First-principles data

r2SCAN ΔSCF on r2SCAN+rVV10 geometries predicts that a C atom (bonded to 3 H and C; one of 2 alike) of intact adsorbed iPrOH on bare Ta(110) (coverage 0.81 per nm²) (remark: at best metastable, as a reacted form is lower) has a C 1s BE (vs. EF, one-point calibration to experiment) of 285.38 eV.
RPBE gives Cu replacing Si at the coincidence heterointerface of the tetragonal polymorph of WSi2, (110) face, and the Ta-terminated (0001) face of WC-prototype TaN (one solute atom per 0.71 nm², matched at 4:9 surface cells, rotated by 0.2°, TaN strained by 3.1% and 2.3%) (remark: not checked against measurements; an idealized interface, with no sites tried inside the TaN) a minimum segregation energy over all sites, relative to a substitutional site in bulk WSi2 (negative if bound) of -0.55 eV.
rev-vdW-DF2//r2SCAN+rVV10 gives the reaction OH(surface) + 1/2 F2(g) → F(surface) + 1/2 O2(g) + 1/2 H2(g) on SrO-terminated, hydroxylated and reconstructed tetragonal SrTiO3(001) surface with two-Sr-bridging OH and lattice OH, after exchanging 6.6 OH per nm² for F (1.21 nm² cell) (remark: not checked against measurements) a mean energy of reaction for building up this coverage from zero of -0.88 eV.
r2SCAN+rVV10 predicts that a single Au adatom on Al(111) under 1.5% of biaxial compression (remark: not checked against measurements) has an adatom migration barrier for hopping in the most favourable direction of 0.128 eV and a surface exchange barrier of 0.689 eV.
LAK on r2SCAN geometries predicts that an In atom (bonded to 5 O; to 6 O without the defect; 2.30 Å from the defect) at an O vacancy (charge 0; the missing O was bonded to 3 In; nearest metals In at 1.7 Å, In at 2.0 Å, In at 2.3 Å, Ga at 3.0 Å and Ga at 3.5 Å) in amorphous In-Ga-Zn oxide (In:Ga:Zn = 3:2:1) (remark: such values missed their lab check, which had only other elements; a learned potential made the glass) has a ¹¹⁵In nuclear quadrupole coupling constant (C_Q) of 218 MHz.
HSE06 ΔSCF on r2SCAN+rVV10 geometries gives a Cl atom (bonded to Nb; Cl-Nb 2.44 Å) of intact adsorbed NbCl5 on clean α-Al2O3(0001) (coverage 0.73 per nm²) (remark: not checked against measurements; at best metastable, as a reacted form is lower; less sure, as electrons probably drifted into a level that the hole pulls down) a Cl 2p3/2 CLS relative to gas-phase NbCl5 (Cl bonded to Nb, averaged over 5 atoms) of -2.98 eV.
PBEsol predicts that S-for-anion substituted Pca21 Hf0.5Zr0.5O2, 6.25% of the anion sites (stress-free, one quasi-random Hf16Zr16O60S4 cell, lowest unconstrained path found for polarization reversal in 32 formula units) (remark: not checked against measurements; the path passes a structure below both polar states) has a transition-state energy for polarization switching, relative to the initial polar state of 19.1 meV per formula unit.
r2SCAN ΔSCF on r2SCAN+rVV10 geometries gives an O atom (in C5MoO5; bonded to C; O-C 1.14 Å) of reacted Mo(CO)6 (split into C5MoO5 (on Pd) and CO (on Pd)) on bare Pd(111) slab (coverage 0.95 per nm²) (remark: its lab check passed, but had no case like this; other products may be lower; a charge-transfer final state, so the main line may lie higher) an O 1s BE (vs. EF, one-point calibration to experiment) of 532.20 eV.
ωB97X-D3(BJ) gives the gas-phase reaction Ru(acac)2(CO) + C6H5OH → RuH(OC6H5)(acac)2(CO) (second reactant: a molecular model of a phenolic hydroxyl; surface modeled: an oxidised carbon mask, or a resist; acac: acetylacetonate) a molar activation entropy from infinitely separated reactants along the singlet reaction path at 1 bar and 298 K of -199.2 J/(mol K) and a ΔZPE‡ (singlet, relative to separated reactants) of -5.4 kJ mol⁻¹.
RPBE//r2SCAN+rVV10 predicts that the reaction Hf* + 4 Cl* + CF3COOH(g) → Hf vacancy + HfCl3(CF3COO)(g) + HCl(g) at a top Hf atom (originally bonded to 4 O and 3 Cl) on chlorinated m-HfO2(-111) with 9.2 Cl/nm² (1.31 nm² cell) (remark: r2SCAN+rVV10 missed its lab check on which materials etch; includes the strain of a crowded layer; may include a rearrangement of the surface) has an overall reaction energy per removed atom of -2.09 eV.
PBEsol predicts that Cd substituting for Ti at the (11-21)[1-100] symmetric tilt grain boundary in hcp Ti (one Cd atom per 0.25 nm² of boundary, pulled along its normal at 0 K with the lateral lattice held, 36-site bicrystal 5.1 Å across at its narrowest with boundaries 13 Å apart, strain counted from the clean bicrystal's length, tension positive) (remark: a lower structure of the boundary may exist; the cell's two boundaries interact; the boundary hardly binds this guest, so it's unlikely to reach this coverage; not fully relaxed) has a normal component of stress at 23.25% extension of 11.1 GPa and a normal component of stress at 24% extension of 10.9 GPa.
r2SCAN on HSE06 geometries predicts that the Al_Sn-Zn_Sn associate in rutile tin dioxide (charge -2, spin 1/2, about Cs symmetry, nucleus: Sn with 6 O at 2.06 to 2.10 Å, 3.56 Å from the atom with the most spin) (remark: the isotropic part lacks core polarization) has an isotropic component of the tin-119 hyperfine tensor of 29.7 MHz and a ¹¹⁹Sn dipolar hyperfine coupling T (A∥ = a_iso + 2T) of -0.42 MHz.
r2SCAN predicts that germanium on the silicon site at the undissociated 60° dislocation in silicon [No. 227] (Burgers vector 1/2⟨110⟩, line along ⟨110⟩, glide plane (111), core structure: glide set, with a 5/7 ring and its core atoms paired along the line, one defect per 15.4 Å of line) (remark: this method missed its lab check) has a defect–dislocation binding energy at EF = EV + 0.21 eV, positive for attraction of 0.16 eV and a defect–dislocation binding energy at EF = EV + 0.34 eV, positive for attraction of 0.16 eV.
HSE06 gives the P_Si-O_i associate in quartz (silica) [No. 154] (net spin 1 μB at charge 0 and 0 μB at charge -1, in a metastable form at charge -1) a (0/-1) charge transition level above the VBM of 3.77 eV and a (0/-1) charge transition level below the CBM of 4.05 eV.
LAK on r2SCAN geometries predicts that an In atom (bonded to 5 O; to 6 O without the defect; 3.02 Å from the defect) at interstitial H (charge -1; as a hydroxyl; nearest metals Zn at 2.3 Å, Zn at 2.4 Å, In at 2.6 Å, Ga at 2.6 Å and Ga at 2.7 Å) in amorphous In-Ga-Zn oxide (In:Ga:Zn = 2:3:1) (remark: such values missed their lab check, which had only other elements; a learned potential made the glass; metals trap two of the electrons, and in HSE06 such forms are almost never as stable as charge +1; includes a lasting rearrangement of the glass) has a ¹¹⁵In nuclear quadrupole coupling constant (C_Q) of 205 MHz.
HISS predicts that a Ga vacancy near the interface of pseudomorphic Al0.25Ga0.75N on GaN(0001) (1.6 Å into the Al0.25Ga0.75N from interface 1, the Ga face, (0001), of GaN against Al0.25Ga0.75N, at a site bonded to 4 N) (remark: one site in one model; a metastable level in HSE06; the defect moves or rebonds away from this site; the same calculation in HSE06 missed its lab check) has a Fermi level position above the GaN VBM where the stable charge state changes between +3 and +2 of 1.34 eV.
optB88-vdW predicts that tin disulfide [No. 164] (1T polytype, in tension along [0001], other stresses relaxed) has a true stress at 1% tensile strain of 0.25 GPa, a true stress at 2.5% tensile strain of 0.57 GPa, a true stress at 5% tensile strain of 0.95 GPa, a true stress at 7.5% tensile strain of 1.23 GPa, a true stress at 10% tensile strain of 1.36 GPa and a true stress at 12.5% tensile strain of 1.45 GPa.
HSE06 on r2SCAN geometries gives a Zn atom (neighbours O at 1.94, 1.95, 2.02 and 2.06 Å; nearest metal Ga at 3.03 Å; 3.72 Å from the defect) at an O vacancy holding one H (charge 0; as H on metal; the missing O was bonded to 4 In; nearest metals In at 2.2 Å, In at 2.3 Å, In at 2.6 Å, In at 2.7 Å and Ga at 3.6 Å) in low-density amorphous InGaZnO4 (5.53 g/cm³) (remark: a learned potential made the glass; this form is never the stable one in HSE06) a s-orbital spin population in the atom's PAW sphere of 0.003 electrons, a p contribution to the atom's net spin in its projector augmented-wave (PAW) sphere of 0.003 electrons and a d-projected spin population within the atomic PAW sphere of 0.002 electrons.
DD-PBE0 on HSE06 geometries predicts that Al on Hf's site next to N on O's site in HfZrO4 [Pc] (polar orthorhombic phase, Hf and Zr in alternate (001) planes, charge -1, spin 1/2, on the O site with 2 Hf and 1 Zr at a mean 2.11 Å, about C1 symmetry, nucleus: Zr with 6 O at 2.01 to 2.34 Å and 1 N at 2.25 Å, 2.25 Å from the atom with the most spin) (remark: this charge is never the stable one; the isotropic part lacks core polarization) has a ⁹¹Zr anisotropic hyperfine coupling constant b (A∥ = a + 2b) of -0.99 MHz.
RPBE on r2SCAN+rVV10 geometries predicts that a shorted capacitor of polar (Pca21) ZrO2 (001) between Mo(110) electrodes (8 cation planes thick, bcc Mo strained to fit the film, abrupt single-domain model, polarization counted from cubic fluorite, with 1/2 H added for each outermost cation at its top interface, polarized toward the top interface) (remark: not checked against measurements) has an out-of-plane electric field in the film (negative when opposite to the polarization) of -0.4 MV/cm.
HSE06-D3(BJ)//r2SCAN+rVV10 gives the reaction O-Zr(NMe2)3* + H2O → O-Zr(NMe2)2(OH)* + HNMe2 (co-reactant's ligand exchange; following O-H* + Zr(NMe2)4 → O-Zr(NMe2)3* + HNMe2; the grafted Zr is bonded to two O and one OH of the surface) on monoclinic ZrO2(001) hydroxylated to 7.5 bridging OH/nm² (1.07 nm² cell) a theoretical electronic gap of the thin slab model with its surface states prior to the reaction step of 3.47 eV, an energy of the slab's highest occupied state with respect to vacuum prior to reaction of -5.38 eV, an E_LUMO − E_vac of the slab before reaction of -1.92 eV, a theoretical band gap Eg of the thin slab with surface states at the transition-state geometry of 4.06 eV, a theoretical final-state band gap Eg of the thin slab (with surface states, without any gas-phase product) of 4.17 eV and a post-reaction HOMO level of the slab relative to E_vac (any gaseous by-product removed) of -5.89 eV.
HSE06 predicts that the Ge_Al-H_i associate in 2H-aluminum nitride (charge +1, spin 1/2, about Cs symmetry, nucleus: Ge with 4 N at 1.87 Å, part of the defect, 2.52 Å from the atom with the most spin) (remark: this charge is never the stable one; the isotropic part lacks core polarization) has an a_iso(⁷³Ge) of -3.25 MHz and a ⁷³Ge axial hyperfine parameter b (defined by A∥ = a + 2b) of -0.27 MHz.
HSE06 on r2SCAN geometries predicts that an O atom (bonded to 1 In and 3 Ga; 2.83 Å from the defect) at an O vacancy holding one H (charge +1; as H on metal; the missing O was bonded to 2 In and 1 Ga; nearest metals Ga at 1.9 Å, In at 2.7 Å, Ga at 3.0 Å, Ga at 3.2 Å and In at 3.2 Å) in a-InGaO (In:Ga = 1:2) (remark: such values missed their lab check; a learned potential made the glass) has a ¹⁷O quadrupole coupling constant (C_Q) of -2.19 MHz.
PBEsol predicts that the band of the C-H stretch of CH2 bonded to C and N (the higher in wavenumber of 2 such; 2 modes per cell) at the reacting site after the step Si-H* + Hf(NEtMe)4 → Si-Hf(NEtMe)3* + HNEtMe on H-saturated Si0.5Ge0.5(100)-(2×1) with one H per dimerized surface atom (1.2 nm² cell) (remark: one random arrangement of the alloy; the product may have lower forms) has a harmonic band position averaged over modes with intensities as weights of 2966 cm⁻¹.
RPBE//rev-vdW-DF2 gives the reaction HBr* → Br* + H* on Si-terminated tetragonal WSi2(112) precovered with 6.4 Br per nm² (1.24 nm² cell) (remark: the surface itself rearranges; the layer has a lower arrangement that the search missed) a forward activation barrier from the adsorbed reactant of 1.02 eV.
r2SCAN on PBEsol geometries gives Ru36Si54O10 as a non-crystalline solid (melt-quenched) (remark: its elements have begun to separate, so it may depend on the cell's size; a learned potential made the glass) a DOS at EF of 0.26 states/(eV atom).
r2SCAN ΔSCF on r2SCAN+rVV10 geometries gives a C atom (bonded to 3 H and Si; one of 3 alike) of intact adsorbed SiMe3Cl on bare Cu(100) slab (coverage 0.99 per nm²) (remark: its lab check passed, but had no case like this; the hole is probably overscreened in this small cell) a C 1s BE (vs. EF, one-point calibration to experiment) of 284.58 eV.
RPBE//rev-vdW-DF2 gives the reaction Co(EtCp)2* → Co(EtCp)* + (EtCp)* on Co(0001) (remark: the path may rise further; only an estimate, as no saddle converged; the reactant is unbound in this method, so this means little) a forward activation barrier from the adsorbed reactant of 1.98 eV.
r2SCAN gives a Ga atom (bonded to 4 O; 2.92 Å from the defect) at interstitial H (charge -1; as H on metal; nearest metals Zn at 1.6 Å, Ga at 2.9 Å, In at 3.0 Å, Zn at 3.0 Å and In at 3.5 Å) in amorphous In-Ga-Zn oxide (In:Ga:Zn = 2:1:2) (remark: not checked against measurements; a learned potential made the glass; usually not the lowest form at this charge; without the cell's charged background, about 0.2 eV higher per unit of positive charge; with the core hole its sign may differ) a Ga 1s XPS binding energy shift (initial-state approximation) referenced to the mean of all Ga sites in the defect-free film of 0.07 eV and an initial-state Ga 1s core-level binding energy shift relative to the same atom in the defect-free structure of 0.09 eV.
PBEsol predicts that the band of the O-H stretch of hydrogen-bonded OH bonded to three Ti (the lower in wavenumber of 2 such; one mode per cell) at the reacting site after the step O-H* + MoO2Cl2 → O-MoO2Cl* + HCl on TiN(111) terminated by a full O layer in the next N positions, with H bound to one O in three (0.9 nm² cell) (remark: an idealized termination; the product may have lower forms) has a mean length of the bonds involved in the stretch of 1.001 Å.
LAK on r2SCAN geometries predicts that an O atom (bonded to 3 In; 3.86 Å from the defect) at interstitial H (charge -1; as H on metal; nearest metals In at 1.9 Å, In at 2.1 Å, Ga at 2.3 Å, Ga at 2.6 Å and In at 2.8 Å) in amorphous In-Ga-Zn oxide (In:Ga:Zn = 10:1:1) (remark: such values missed their lab check; a learned potential made the glass; usually not the lowest form at this charge) has a ¹⁷O quadrupole coupling constant (C_Q) of 4.69 MHz.
r2SCAN with HSE06 band edges gives the Pd_Zn defect in ordered ZnSe0.25S0.75 [No. 215] (an ordered alloy) (remark: such peaks were too low in GaN) a photoluminescence peak energy for radiative recombination of a valence-band hole with the defect in charge state -1 of 1.32 eV.